We ran r2SCAN meta-GGA on Cr3KSe3 [P6_3/m] and found that its valence-band hole effective mass within the ab plane is 32 m₀ and its effective hole mass along the crystallographic c axis is 2.2 m₀.
When Cl8Mg3Na2 [R-3m] is calculated with r2SCAN meta-GGA, the valence-band hole effective mass within the ab plane is 3.6 m₀ and the effective hole mass along the crystallographic c axis is 13 m₀.
We ran r2SCAN+U+rVV10 on MnSn2F6 [C2/c] and found that its hole effective mass at 4° from [10−1] is 2.1 m₀, its hole effective mass along b is 3.5 m₀ and its hole effective mass at 26° from [101] is 7.1 m₀.
We ran r2SCAN meta-GGA on Dy2O5Re [I4/m] and found that its valence-band hole effective mass within the ab plane is 11 m₀ and its effective hole mass along the crystallographic c axis is 1.4 m₀.
We ran r2SCAN+rVV10 on C14H24Ag2F4O4S4 [P-1] and found that its m* of holes at 7° from the a-axis is 2.3 m₀, its m_h* (11° from b) is 4.4 m₀ and its out-of-plane hole effective mass (⊥ ab) is 23 m₀.
When CsGaCrF6 [Imma] is calculated with r2SCAN+U, the effective hole mass along the crystallographic c axis is 6.7 m₀, the hole effective mass along b is 11 m₀ and the hole effective mass along a is 16 m₀.
When EuO16P4Y3 [Cm] is calculated with r2SCAN meta-GGA, the hole effective mass along b is 23 m₀.
When AgSe3I [Pmna] is calculated with r2SCAN+rVV10, the effective hole mass along the crystallographic c axis is 1.1 m₀, the hole effective mass along b is 1.2 m₀ and the hole effective mass along a is 5.4 m₀.
We ran r2SCAN meta-GGA on Ga4Se3 [Pnnm] and found that its hole effective mass along b is 0.21 m₀, its effective hole mass along the crystallographic c axis is 0.87 m₀ and its hole effective mass along a is 1.2 m₀.
When K2ZrS3 [Cmcm] is calculated with r2SCAN+rVV10, the effective hole mass along the crystallographic c axis is 0.46 m₀, the hole effective mass along b is 0.84 m₀ and the hole effective mass along a is 19 m₀.
When Rb2AgBr2Cl2 [Pmm2] is calculated with r2SCAN+rVV10, the effective hole mass along the crystallographic c axis is 2.4 m₀ and the hole effective mass along b is 2.4 m₀.
We ran r2SCAN meta-GGA on CdCu2GeS2Te2 [Fmm2] and found that its hole effective mass along a is 0.21 m₀, its effective hole mass along the crystallographic c axis is 1.1 m₀ and its hole effective mass along b is 6.3 m₀.
We ran r2SCAN meta-GGA on K2Na2O13Sm4Ta2 [C2/c] and found that its hole effective mass along b is 1.3 m₀ and its effective hole mass along the crystallographic c axis is 13 m₀.
We ran r2SCAN+U on Ti2VO6 [P42/mnm] and found that its valence-band hole effective mass within the ab plane is 9.8 m₀ and its effective hole mass along the crystallographic c axis is 9.9 m₀.
We ran r2SCAN+rVV10 on As4BeCdSn2 [I-4] and found that its valence-band hole effective mass within the ab plane is 0.29 m₀ and its effective hole mass along the crystallographic c axis is 0.37 m₀.
We ran r2SCAN+rVV10 on PaPbPdSe3 [P2_1/m] and found that its hole effective mass at 19° from [101] is 12 m₀, its hole effective mass along b is 32 m₀ and its hole effective mass at 4° from [10−1] is 37 m₀.
When MnWO4 [P2/c] is calculated with r2SCAN+U, the effective hole mass along a direction tilted 18° from the normal to the a–b plane is 2.6 m₀, the m* of holes at 18° from the a-axis is 5.6 m₀ and the hole effective mass along b is 35 m₀.
When NbN [I41md] is calculated with r2SCAN meta-GGA, the valence-band hole effective mass within the ab plane is 0.71 m₀ and the effective hole mass along the crystallographic c axis is 2.3 m₀.
When AcInTe2 [R-3m] is calculated with r2SCAN+rVV10, the valence-band hole effective mass within the ab plane is 0.24 m₀ and the effective hole mass along the crystallographic c axis is 0.21 m₀.
When Ag2Cs3RbSb2 [Pm] is calculated with r2SCAN+rVV10, the hole effective mass at 16° from [10−1] is 1.9 m₀, the hole effective mass at 11° from [101] is 2.7 m₀ and the hole effective mass along b is 4.3 m₀.
We ran r2SCAN+rVV10 on C16H24CaN6O10S4 [P-1] and found that its m_h* (5° from a*) is 15 m₀.
We ran r2SCAN meta-GGA on NaScB2O5 [P21/c] and found that its m_h* (7° from a*) is 6.6 m₀, its hole effective mass along b is 14 m₀ and its hole effective mass at 7 degrees from the crystallographic c direction is 33 m₀.
When orthorhombic FeTe2 is calculated with r2SCAN meta-GGA, the effective hole mass along the crystallographic c axis is 0.31 m₀, the hole effective mass along a is 0.57 m₀ and the hole effective mass along b is 0.81 m₀.
When Cs2O8W [P2_1/c] is calculated with r2SCAN meta-GGA, the hole effective mass along b is 36 m₀.